Calculated properties

compound & symmetry & case & functional & theoretical smallest direct gap [eV] & lab value \\
\hline
InBN₂ & P4̄m2 & at 3 GPa & MS2 & 0.980 & - \\
Cd₂Zn₃S₃Se₂ & R3m & - & DFT-PBEsol & 0.630 & - \\
mercury cadmium selenide HgCdSe₂ & Cm & - & DFT-HSE06 & 0.611 & - \\
zinc-blende ZnSe & F-43m & -3% uniaxial strain along [001] & PBE0-1/3 & 3.616 & unstrained ZnSe (sphalerite, F-43m): band gap = 2.58 eV (at Γ) \\
RbB₃S₅ & P1 & using the KB₃S₅ cell parameters & DFT-HSE06 & 3.580 & - \\
BaSr2Bi2 & P-3m1 & on the lattice of BaSr2Sb2 & PBEsol+D3 & 0.601 & - \\
Cd3HgZn2Te6 & P3m1 & - & TASK & 1.305 & - \\
MgWSe4 & C2/c & - & evGW0@r2SCAN & 0.991 & - \\
potassium indium chloride KInCl₃ & R3 & -0.5% (0001) biaxial strain & evGW0@r2SCAN & 4.933 & - \\
GaBAs₂ & R3m & - & GLLB-SC & 0.602 & - \\
barium calcium selenide BaCa₃Se₄ & P4/mmm & at 6 GPa & DD-RSH-CAM & 3.126 & - \\
niobium cobalt silicide NbCoSi & F4̄3m & +3% strain applied along the [111] axis & DFT-HSE06 & 1.751 & - \\